low-density a-InGaZnO<sub>4</sub> (ρ = 5.53 g/cm³), O atom (bonded to 4 In; 3.59 Å from the defect) at an O vacancy holding one H (charge +1; as H on metal; the missing O was bonded to 2 In and 1 Zn; nearest metals In at 2.1 Å, In at 2.1 Å, Zn at 2.7 Å, Zn at 3.6 Å and Zn at 3.6 Å)
functional: HSE06 on r2SCAN geometries
remark: such values missed their lab check; a learned potential made the glass
quadrupole coupling C_Q of ¹⁷O: 2.28 MHz